Computed values

Ca2Rh3Ni [R-3m] (+2% uniaxial strain along [1-100]) was studied in r2SCAN+rVV10, where its D(E) averaged from about 0.2 eV below to about 0.2 eV above EF equals 0.805 states/eV per atom, its E_strain equals 3.024 meV/atom and its tension-positive uniaxial stress equals 2.946 GPa.

Within DFT-PBEsol, CaLaPdAg [Amm2] is found to have a bulk resistivity at room temperature of 27 μΩ cm.

Within DFT (r2SCAN), TiV2RuN2 (titanium vanadium ruthenium nitride) [Imm2, No. 44] is found to have a volumetric mass density of 7.052 g/cc, a mean nearest-neighbour distance of 1.999 Å, an a of 3.989 Å, a b lattice parameter of 4.195 Å, a unit cell dimension c of 7.848 Å and an average distance from the V site to its 3 nearest neighbors of 1.991 Å.

Within rVV10, CuC2N2O2 [P-1, No. 2] (remark: not the ground state) is found to have a lowest optical-branch frequency at the BZ center (negative for an imaginary mode) of 92.38 1/cm.